[HISS] (100) TaRuRhGa surface (I-4m2), 4.1 Å thick layer (remark: doubtful: it includes the strain energy of another functional's geometry): surface energy γ = 2.69 J m⁻²
[HISS] Zr8Au (I4/mmm), (100) surface, 9.5 Å film (remark: doubtful: it includes the strain energy of another functional's geometry): surface energy γ = 1.90 J m⁻²
[r2SCAN+SOC] (101) Sc4ZrRh5 surface (P4/mmm), 12.4 Å thick layer (remark: doubtful: it includes the strain energy of another functional's geometry): surface energy γ = 2.14 J m⁻²
[HSEsol] (100) HfZrMo surface (I4mm), 5.0 Å thick layer (remark: doubtful: it includes the strain energy of another functional's geometry): surface energy γ = 2.07 J m⁻²
[r2SCAN+SOC] (100) PrMnSi surface (P4/nmm), 3.9 Å thick layer (remark: doubtful: it includes the strain energy of another functional's geometry): surface energy γ = 1.20 J m⁻²
[DFT (LDA)] (100) WTiSi2 surface (Pmn2_1), 6.0 Å thick layer (remark: doubtful: it includes the strain energy of another functional's geometry): surface energy γ = 2.23 J m⁻²
[DFT (r2SCAN)] (100) Ti6RuFe surface (I4/mmm), 10.6 Å thick layer: surface energy γ = 2.05 J m⁻²
[SevenNet-0 (machine-learned potential)] NaLiTa2S4 (P-3m1), (10-10) surface, 11.6 Å film: surface energy γ = 0.87 J m⁻²
[PET-MAD-S 1.6 (machine-learned potential)] RhPt2 (I41/amd), (101) surface, 7.6 Å film: surface energy γ = 2.31 J m⁻²
[r2SCAN+rVV10+SOC] (100) SrMgZn surface (P4/nmm), 9.0 Å thick layer: surface energy γ = 0.77 J m⁻²
[DFT (LDA)] (001) AgCuSb surface (P4/nmm), 12.6 Å thick layer (remark: doubtful: it includes the strain energy of another functional's geometry): surface energy γ = 0.66 J m⁻²
[DFT (r2SCAN)] Ti4IrCo (P4/mmm), (110) surface, 8.5 Å film: surface energy γ = 2.20 J m⁻²